Al3P2As [Cmc21], lead incorporated on the aluminum sublattice (site 2 of 3), 1 in 36 | DFT-r2SCAN | lattice parameter a: 3.930 Å | lattice parameter b: 20.40 Å | unit-cell parameter c: 6.447 Å | average of the 4 shortest interatomic distances from the doping site: 2.699 Å | relative variation of the volume per atom: 1.093 %
Hf3Zr3AuSb2 [P-62m] | DFT-PBEsol | B0: 132 GPa
ZrIr [P21/m], neutral missing iridium atom (11-fold site), 32-atom cell | DFT-r2SCAN | DOS near EF (about ±0.4 eV): 0.443 states/eV per atom
Ti4MoRu3 [P4/mmm], neutral antisite ruthenium on the titanium sublattice (next to 4 Mo and 4 Ru), 32-atom cell | DFT-r2SCAN | DOS near EF (about ±0.4 eV): 0.477 states/eV per atom
K2Rh2SeS3 [Cm] | DFT-r2SCAN | B0: 68 GPa
HfSnS2Te2 [P-3m1], neutral missing sulfur atom, 24-atom cell, from the pure elements | HSE06+D3(BJ) (remark: doubtful: it includes the strain energy of another functional's geometry) | formation enthalpy: 2.2 eV
LaBiAl2O6 [Imm2], titanium incorporated on the bismuth sublattice, 1 in 4 | r2SCAN+D3(BJ)-ATM | cell spin magnetic moment: 1 Bohr magnetons | largest single-site spin moment (m_max): 0.740 Bohr magnetons
TlHClBr [Cm] | PET-OMAD-S (machine-learned potential) (remark: without LO-TO splitting) | highest optical phonon frequency at Γ: 1557 1/cm
Mn2AsSb [P-6m2], (11-20) surface, 5.6 Å film | DFT-r2SCAN | DOS near EF (about ±0.2 eV): 0.471 states/eV per atom | spin polarization around the Fermi energy: 6.05 % | largest single-site spin moment (m_max): 4.075 Bohr magnetons
cubic rubidium nickel fluoride, iron incorporated on the nickel sublattice, 1 in 6 | DFT-PBEsol (remark: doubtful: the moment doesn't fit the electron count, so bands are partly filled on this k-mesh) | cell spin magnetic moment: 2.415 Bohr magnetons | largest single-site spin moment (m_max): 3.545 Bohr magnetons
ZnPbAsSb [I212121] | DFT-r2SCAN | atomic volume: 30 Å³ per atom
Zr5P2Se4 [C2/m], neutral missing zirconium atom (site 2 of 3), 33-atom cell, from the pure elements | PET-OMat-S (machine-learned potential) (remark: doubtful: it includes the strain energy of another functional's geometry) | formation enthalpy: 1.9 eV